Computed values

Formula; Space group; System; Theory; Remark; Result
RuMo2B2; Pnnm; r2SCAN-relaxed structure, c < a < b; HSE06 hybrid DFT; -; mean Fermi velocity 3.94 ×10⁵ m/s
β-Ga2O3; C2/m; interstitial N atom, charge +2, spin 1/2, about C1 symmetry, nucleus: Ga with 6 O at 1.89 to 2.21 Å, 2.78 Å from the atom with the most spin; HSE06 hybrid DFT; the isotropic part lacks core polarization; "principal ⁶⁹Ga hyperfine value (smallest in size) 33.3 MHz; principal ⁶⁹Ga hyperfine value (middle in size) 33.9 MHz; principal ⁶⁹Ga hyperfine value (largest in size) 39.6 MHz"
an extra Zn atom in amorphous SiOₓ with x = 1.5; -; charge 0, mean over cells' lowest sites; r2SCAN meta-GGA; "this method missed its lab check; the glass is a bond-switching model"; distance from Zn to its nearest atom 2.96 Å
substitutional Rh at the Mo site 1.1 Å below the Si-terminated (112) surface of tetragonal MoSi2; -; -; rev-vdW-DF2; -; "height of Rh above the clean surface's top atoms -1.34 Å; displacement of Rh from the lattice site 0.19 Å; distance from Rh to the nearest Si 2.46 Å; Bader charge of Rh -0.89 e; largest displacement of a host atom 0.30 Å"
m-HfO2; -; C-Si pair (C_O–Si_Hf), charge +1, spin 1/2, on the O site with 4 Hf at a mean 2.20 Å, about C1 symmetry, nucleus: O with 3 Hf at 2.01 to 2.13 Å, 3.13 Å from the atom with the most spin; HSE06 hybrid DFT; this charge is never the stable one; "isotropic ¹⁷O hyperfine coupling a -3.54 MHz; axial ¹⁷O hyperfine coupling b (A∥ = a + 2b) -1.91 MHz; quadrupole coupling eQVzz/h of ¹⁷O 0.66 MHz; field-gradient asymmetry η 0.89; net spin on the atom (in its Voronoi cell) 0.013 electrons; net p spin on the atom (in its PAW sphere) 0.008 electrons"
gaseous BMe(OH)⁺; -; singlet, cation of: hydroxo(methyl)boron; ωB97X-D3(BJ); -; "Hirshfeld charge on the B atom 0.57 e; Hirshfeld charge on the methyl ligand 0.24 e; Hirshfeld charge on the hydroxo ligand 0.19 e"
reaction Mo((CH3)3CN)2(N(CH3)2)2* + O* → Mo(CH3C(CH2)(CH3)N)((CH3)3CN)(N(CH3)2)2* + OH* on Mo(110) precovered with 4.6 O per nm²; -; A = 1.75 nm²; optB88-vdW//rev-vdW-DF2; the same calculation in rev-vdW-DF2 missed its lab check on clean surfaces' barriers; activation barrier from the separately adsorbed reactants 2.04 eV
α-cristobalite SiO2(101) with 4.9 Q³ silanols per nm²; -; ordered monolayer of the aminosilane C15H35NOSi (O-H* + R-SiMe2(NMe2) → O-SiMe2R* + HNMe2, R = 11-hydroxyundecyl), areal density 2.45 nm⁻², 2-molecule supercell; rev-vdW-DF2; this kind of calculation missed its lab check; monolayer thickness (from the uncoated surface's top atom to the molecules', not counting H) 8.9 Å
gas-phase dissociation Ti(OMe)3⁻ → Ti(OMe)2⁻ + OCH3; -; -; ωB97M-V//ωB97X-D3(BJ); "not checked against measurements; more diffuse functions might bind the anion more"; dissociation energy at 0 K 4.02 eV
Si; Fd-3m; uniaxial tension along [100] superimposed on a constant hydrostatic pressure of 8 GPa, other stress components relaxed, stress and strain relative to the hydrostatic state; r2SCAN meta-GGA; -; "strain enthalpy (at 15% tensile strain) 196.4 meV/atom; strain enthalpy (at 17.5% tensile strain) 266.6 meV/atom; strain enthalpy (at 20% tensile strain) 345.9 meV/atom"
the aqueous cleavage of the Si-O bond of Si(OSi(OH)3)2F-OSi(OH)3 (a cluster model of SiO2) by acid hydrolysis with H3O⁺; -; 3 further explicit waters, etchant at 1 mol/L, associative path; PBE0-D3(BJ)/SMD//B3LYP-D4; "this method missed its lab check; in ωB97M-V/SMD it lies below a neighboring minimum, so is no barrier from that side; probably too high, as the hydronium must stay beside the bond"; "Gibbs energy of the second transition state relative to the separated reactants (H transfer, 25 °C) 89.8 kJ/mol; Gibbs energy of the third transition state relative to the separated reactants (Si-O breaks and H transfer, 25 °C) 87.7 kJ/mol"
rock salt Zn0.67Mg0.33O with uncompensated vacancies on 2.08% of the O sites; -; stress-free, one quasi-random Zn32Mg16O47 cell; DFT-LDA; the same calculation in r2SCAN+rVV10 missed its lab check; energy relative to the wurtzite phase 61.9 meV per formula unit
reaction Al(CH3)2* → Al(CH3)* + CH3* on Al/Ni-terminated NiAl(110) precovered with 6.4 CH per nm²; -; A = 0.94 nm²; harmonic transition-state theory on RPBE//rev-vdW-DF2; "the layer rearranges into a lower form than its reference; the layer has a lower arrangement that the search missed"; log10 of the backward rate constant in s⁻¹ (300 °C, per site at unit coverages) 11.7
Al(N(CH3)2)3F → Al(N(CH3)2)3 + F (all species adsorbed, RuAl(100), Al termination); -; -; rev-vdW-DF2; this method puts whole depositions too far uphill; reaction energy (each species adsorbed separately) 0.24 eV
P21/c monoclinic phase of Hf0.5Zr0.5O2 with Al dopants at 6.25% of cation sites and charge-neutralizing O vacancies at 1.56% of sites; -; lattice-matched to the polar phase's (001) plane under 0% biaxial strain, own minimum-energy orientation, cation disorder from a single Hf15Zr15Al2O63 SQS; r2SCAN+rVV10; -; "effective coordination number of Al 5.2; mean bond length of Al 1.926 Å; effective coordination number of Hf 6.6; mean bond length of Hf 2.122 Å; effective coordination number of Zr 6.5; mean bond length of Zr 2.130 Å"
a-InZnO (In:Zn = 1:3); -; "O atom (bonded to 1 In and 4 Zn; 3.39 Å from the defect) at interstitial H (charge +1; as a hydroxyl; nearest metals Zn at 2.5 Å, Zn at 2.5 Å, Zn at 2.5 Å, Zn at 2.6 Å and Zn at 2.7 Å)"; HSE06 on r2SCAN geometries; "such values missed their lab check; a learned potential made the glass"; quadrupole coupling C_Q of ¹⁷O 2.87 MHz
ZnGaInO4; P2/m; Cr substitutional on Ga, Ga and Zn ordered in rows, charge 0, spin 3/2, about Cs symmetry, nucleus: Zn with 4 O at 1.98 to 2.01 Å, 3.35 Å from the atom with the most spin, mean of 2 alike; HSE06 hybrid DFT; -; "quadrupole coupling eQVzz/h of ⁶⁷Zn -5.89 MHz; field-gradient asymmetry η 0.43; net spin on the atom (in its Voronoi cell) 0.003 electrons; net s spin on the atom (in its PAW sphere) 0.002 electrons; net p spin on the atom (in its PAW sphere) 0.001 electrons"
adsorbate-free (111) surface of CoSi2 with Si/Co/Si as its top three atomic layers; -; Cl atom (bonded to Mo) of intact adsorbed MoO2Cl2, surface coverage 0.91 nm⁻²; r2SCAN ΔSCF on r2SCAN+rVV10 geometries; "its lab check passed, but had no case like this; partly dissociated, with a bond stretched by over 18%"; core-level Cl 2p3/2 binding energy (from the Fermi level, calibrated to one measured line) 197.19 eV
gaseous MoH(CO)3⁺; -; singlet, cation of: tricarbonylhydridomolybdenum; ωB97X-D3(BJ); -; "Mo-H distance 1.652 Å; Mo-C distance (center to ligand) 1.967 Å; smallest C-Mo-C angle 79 degrees; largest C-Mo-C angle 103 degrees; smallest C-Mo-H angle 61 degrees; largest C-Mo-H angle 112 degrees"
otherwise H-passivated Ge(110) surface; -; reaction P(SiH3)3(g) → P(SiH3)2* + SiH3* (dissociative adsorption) at two bonded surface atoms (bare Ge and bare Ge), surface supercell of 1.36 nm²; HSE06-D3(BJ)//r2SCAN+rVV10 with a ωB97M-V cluster correction; not checked against measurements; "adsorption energy before reaction (negative if bound) -1.13 eV; reaction energy (from the separated reactants to the product) -1.78 eV"
alpha-Al2O3; -; diffusion of O-site S via O vacancies, path: the lowest for long-range travel, charge +2; r2SCAN meta-GGA; not checked against measurements; migration barrier 2.34 eV
initially bare β-Si3N4(10-10), after replacing 4.5 N per nm² by 3 F each; -; removal of one surface atom as SiF4(g), 1.32 nm² cell; rev-vdW-DF2//r2SCAN+rVV10; "not checked against measurements; a rebuilt layer, which a real surface needn't reach; an upper bound"; removal energy (at the easiest site found, with any ligands taken from the surface) 5.45 eV
clean (100) surface of TiN; -; "reaction IiPr → C9H15N2* + H* (by C-H scission, on the surface's metal atoms; IiPr = 1,3-diisopropylimidazol-2-ylidene), supercell area of 1.16 nm²"; r2SCAN+rVV10; not checked against measurements; reaction energy (from the separated reactants to the adsorbed products) -1.55 eV
pristine Ru(0001); -; "HfCl4 adsorbed on a full inhibitor layer of 1,2,4-triazole (bound by triazole → C2H3N3*; 3.8 per nm²), supercell area 1.57 nm², p_gas = 10 Pa"; transition-state theory on optB88-vdW//r2SCAN+rVV10; "not checked against measurements; with estimated vibrations"; log10 of the equilibrium fractional coverage by the intact molecule, ignoring reactions (250 °C) 0.0
one added water molecule (whole or as two hydroxyls) in amorphous In-Ga oxide (In:Ga = 1:1); -; mean over sites beside voids; HISS; "a learned potential made the glass; not checked against measurements, and a related check on crystals missed"; energy as two hydroxyls less that as the whole molecule -0.40 eV
inward diffusion of H at the Si-terminated C54-TiSi2(111) surface; -; axes a < b < c, the most weakly bound atom of an adsorbed layer of 10.3 H atoms/nm² (7 per cell), with the others left on the surface, from its most stable site on the surface to that up to 2.15 Å deep, no tunneling; BEEF-vdW + harmonic transition-state theory on rescaled rev-vdW-DF2 geometries and vibrations; "not checked against measurements; the clean surface is partly reconstructed; the shallow and deep sites lie at nearly one depth; the layer reconstructs the surface, and other reconstructions may be lower"; "log10 of the rate constant in s⁻¹ (200 °C) 0.9; log10 of the rate constant in s⁻¹ (300 °C) 3.1; log10 of the rate constant in s⁻¹ (400 °C) 4.6"
the reaction CH2NH* → CH2* + NH* on W(110); -; -; r2SCAN+rVV10//rev-vdW-DF2; not checked against measurements; reaction energy (each species adsorbed separately) -1.27 eV
gas-phase reaction Mo(N(CH3)2)4 + SiH3NHSiH3 → Mo(N(SiH3)2)(N(CH3)2)3 + HN(CH3)2; -; "second reactant: a molecular model of an imide bridge; surface modeled: silicon nitride"; ωB97M-V//ωB97X-D3(BJ); not checked against measurements; activation enthalpy at 298 K (from separated reactants, singlet path) 38.0 kJ/mol
an isolated pair of neutral Ga and Hg atoms; -; lowest electronic state found, classical scattering by the repulsive part of the potential, by centre-of-mass energy; scalar-relativistic ωB97M-V; not checked against measurements; "momentum-transfer cross section (at 100 eV) 4.83 Å²; momentum-transfer cross section (at 300 eV) 3.13 Å²; momentum-transfer cross section (at 1000 eV) 1.75 Å²; momentum-transfer cross section (at 3000 eV) 0.972 Å²"
4H-SiC; P63mc; interstitial Pt, net spin 1 μB at charge +1 and 0 μB at charge 0; HSE06 hybrid DFT; such values missed their lab check; "emission width at 0 K (electron capture at charge +1) 0.41 eV; emission width at 0 K (hole capture at charge 0) 0.31 eV"
Ru-site Rh in amorphous Ru80P20; -; site-averaged; RPBE on r2SCAN geometries; "not checked against measurements; a learned potential made the glass"; substitution energy (against bulk Rh and bulk Ru) -0.18 eV
surface reaction SiH2Cl* → SiHCl* + H* on the Si-terminated PtSi(011) surface (axes b < a < c); -; -; optB88-vdW//rev-vdW-DF2; the same calculation in rev-vdW-DF2 missed its lab check; activation barrier from the adsorbed reactant 0.58 eV